Computed values

Formula; Space group; Case; Theory; WF [eV]
Ta2Fe3Co; P63/mmc; (10-10) surface, 8.1 Å film; r2SCAN; 4.39
Rh3Ta(0001) surface; P6_3/mmc, No. 194; film thickness 6.6 Å; HISS; 4.93